DFT results

Bi3Sn2Cs6Sb3 (space group P1, triclinic) by DFT (r2SCAN) -> average distance between Bi and its 2 nearest neighbours 2.984 Å
Be4Sn4P6BiSb (space group P1, triclinic) by hybrid DFT (HSE06) -> average distance between Bi and its 2 nearest neighbours 2.482 Å
Ca4Zn2N2BiSb (space group Pm, monoclinic) by DFT (r2SCAN) -> average distance between Bi and its 2 nearest neighbours 2.621 Å, average distance between Sb and its 2 nearest neighbours 2.571 Å